DFT results

Task: estimate the RPBE//r2SCAN+rVV10 result for the etch step (*O)SiF2(CH3) + HF(g) + NH3(g) → *OH + NH3(g) + SiF3(CH3)(g) (HF breaking the last Si-O back bond, with NH3 as the proton's relay) on α-cristobalite SiO2(101) surface with 4.9 single silanols/nm² (1.63 nm² surface cell) (remark: r2SCAN+rVV10 missed its lab check on barriers; a barrierless path may exist; a higher saddle may lie on the way; the saddle covers only a later part of the step).
Answer: barrier height relative to the separated reactants -0.20 eV

Q: What does rev-vdW-DF2 on r2SCAN+rVV10 geometries give for the reaction Si-O + H2S → Si-SH + H-O of one molecule with one Si-O bond in borophosphosilicate glass (BPSG) with 3 B and 2 P atoms per 14 Si atoms (Si28B6P4O75 cell) (single typical site: bond length 1.62 Å, Si under attack with 4 O neighbors, departing O with 2 Si neighbors and a bond angle of 143°) (remark: barely checked against measurements; the glass is a bond-switching model; probably about 0.2 eV too low, to judge by coupled cluster on molecules)?
A: The relative TS energy ΔETS (w.r.t. the gas-phase reactant and guest-free glass) is 2.13 eV and the E_act with respect to the molecule's most favorable state next to the bond is 1.65 eV.